Computed values

formula	space group	method	remark	enthalpy of mixing ΔH_mix from the Fm-3m end members VCo2Sn and VNi2Sn [meV per atom]
Sn2Ni3CoV2	Pn-3m	WC	doubtful: it includes the strain energy of another functional's geometry	16.43
Sn4Ni5Co3V4	P-43m	SCAN	doubtful: it includes the strain energy of another functional's geometry	6.257